Calculated properties

formula & symmetry & case & functional & remark & result \\
\hline
LiThB$_{4}$C$_{4}$ & P4/mnc & - & DFT (r2SCAN) & - & B$_{0}$ 167 GPa \\
(001) Sc$_{2}$ZrWOs$_{4}$ surface & P4/mmm & - & DFT (r2SCAN) & - & vacuum work function 2.65 eV \\
SrGe & P2$_{1}$2$_{1}$2$_{1}$ & - & DFT (r2SCAN) & - & net magnetic moment μ 0.00 μ_B/atom \\
SnGe$_{3}$Te$_{4}$ & R$\bar{3}$m & - & r2SCAN+rVV10 & - & crystallographic density D$_{x}$ 5.85 g/cm³; cohesion energy 3.30 eV per atom; N(E$_{F}$) 0.041 per eV per atom \\
ZnAl$_{2}$SiN$_{4}$ & I$\bar{4}$2m & - & DD-r2SCANH with spin-orbit coupling & - & DD-r2SCANH minimum direct gap minus fundamental gap 0.23 eV \\
V$_{6}$CN & P1 & - & DFT (r2SCAN) & - & B$_{0}$ 228 GPa \\
Fe2P-type Pt2Ge & P-62m & no spin & DFT (r2SCAN) & - & crystallographic density D$_{x}$ 16.55 g/cm³; cohesion energy 5.42 eV per atom; N(E$_{F}$) 0.192 per eV per atom \\
(100) Fe$_{13}$Ga$_{3}$ surface & Amm2 & - & DFT (r2SCAN) & on the second side of (100), next to Fe & kinetic barrier to dissociation of surface-bound NH$_{3}$ with the r2SCAN meta-GGA 1.01 eV; E$_{a}$(NH$_{3}$(g) dissociative adsorption, r2SCAN) 0.40 eV; E$_{FS}$(NH$_{3}$ dissociation, adjacent fragments, r²SCAN) -0.99 eV; r²SCAN transition state energy for dissociative chemisorption of NH$_{3}$ 0.4 eV \\